Simulation summary

When an O atom (neighbours In at 2.07 Å (which has 5 O), In at 2.18 Å (4 O), In at 2.25 Å (5 O), In at 2.44 Å (6 O); 3.7 Å from the defect) at interstitial H (charge -1; as H on metal; nearest metals In at 1.7 Å, Zn at 3.2 Å, Ga at 3.4 Å, Ga at 3.7 Å and Zn at 3.8 Å) in low-density non-crystalline InGaZnO4 (mass density 4.75 g/cm³) is calculated with DFT (r2SCAN) (remark: not checked against measurements; a learned potential made the glass; usually not the lowest form at this charge; without the cell's charged background, about 0.2 eV higher per unit of positive charge; with the core hole its sign may differ), the initial-state O 1s core-level shift (CLS) from the mean O binding energy in the defect-free film is -0.21 eV and the initial-state chemical shift of the O 1s XPS binding energy from the same atom's defect-free value is -0.40 eV.